Calculated properties

At the r²SCAN level, the (010) surface of K3Na2I5 [Immm] (13.7 Å film) shows an electron affinity of 1.42 eV.
At the r²SCAN level, the orthorhombic SnPd (110) surface [No. 62] (9.9 Å thick) shows a work function of 4.43 eV.
At the GGA-PBEsol level, the Vac(Re)× defect in monoclinic ReCoSr2O6 [No. 14] (40 atoms per supercell) (remark: not the ground state; doubtful: the moment doesn't fit the electron count, so bands are partly filled on this k-mesh) shows a net spin moment of the cell of 7.178 μB and a largest spin moment on one atom of 1.715 μB.
At the vdW-DF3-opt2 level, the orthorhombic Ni5GeAs2 (001) surface [No. 71] (16.8 Å thick) shows a density of states within about 0.2 eV of the Fermi level of 0.600 states/eV per atom.
According to TM, Au substituting for Ag (next to 12 Ag) in PtAg4 [R-3m] (1 in 28) (remark: doubtful: it includes the strain energy of another functional's geometry) has a substitution energy of -0.17 eV.
According to GGA-PBEsol, the tetragonal ZnNi2Sc (110) surface [No. 123] (8.8 Å thick) has a work function of 4.05 eV.
At the r²SCAN level, orthorhombic Co2RhNiMg4Sb4 [No. 23] shows a density of states within about 0.4 eV of the Fermi level of 0.419 states/eV per atom, a spin polarisation near the Fermi level of -9.94 %, a largest spin moment on one atom of 1.276 μB and an energy of mixing from Mg2RhCoSb2 and Mg2NiCoSb2 in the Ibam structure of 4.307 meV/atom.
At the HSE level, the F(i)× defect in trigonal Na3Ba3PBi2 [No. 157] (27 atoms per supercell, pure elements as reference) (remark: doubtful: it includes the strain energy of another functional's geometry) shows a formation energy of -3.86 eV.